Within PBE0@PBE, HCdOCl in P6$_3$mc (+1.2% axial strain in the [11-20] direction) is found to have a computed E$_{gap}$ of 4.6 eV.